Simulation summary

When a C atom (bonded to 3 H and C; one of 2 alike) of intact adsorbed SiMe3(NEt2) on bare (0001)-oriented ruthenium surface (θ = 0.99 nm⁻²) is calculated with r2SCAN on r2SCAN+rVV10 geometries, the Bader charge of C (ground state) is 0.03 e and the range of the initial-state C 1s shifts over the like atoms (highest less lowest) is 0.05 eV. We ran r2SCAN on r2SCAN+rVV10 geometries on a surface C atom (bonded to 3 H, and to C of the adsorbate; 0.5 Å above the adsorbate-free surface's top heavy atom) beside reacted CO (turned into C2H3O (with CH3 from the slab, on Si)) on α-cristobalite SiO2(101) surface with 4.9 Si-CH3 groups per nm² (θ = 0.61 nm⁻²) (remark: other products may be lower) and found that its Bader charge of C (ground state) is -0.07 e and its Bader charge of C (with the core hole, counting its charge) is -1.15 e. We ran r2SCAN on r2SCAN+rVV10 geometries on a C atom (bonded to 2 H and C, and to Al of the surface) of intact adsorbed AlEt3 on amorphous Al2O3 bearing 7.2 fluorine atoms per square nanometer (θ = 0.90 nm⁻²) (remark: one small patch, and a learned potential made the glass; the surface is metastable, as it has a lower form; partly dissociated, with a bond stretched by over 18%; a bond of the surface opens) and found that its Bader charge of C (ground state) is -0.60 e, its Bader charge of C (with the core hole, counting its charge) is -1.36 e and its adsorbate's gain of Bader electrons with the core hole (which overstates the charge transfer) is 0.14. When a C atom (bonded to 2 H and 2 C; 3.4 Å above the adsorbate-free surface's top heavy atom; one of 3 alike) of intact adsorbed HexSH on bare Mo(110) (coverage 0.89 per nm²) is calculated with r2SCAN on r2SCAN+rVV10 geometries (remark: at best metastable, as a reacted form is lower), the Bader charge of C (ground state) is -0.01 e, the Bader charge of C (with the core hole, counting its charge) is -1.11 e, the adsorbate's gain of Bader electrons with the core hole (which overstates the charge transfer) is 0.45 and the range of the initial-state C 1s shifts over the like atoms (highest less lowest) is 0.09 eV.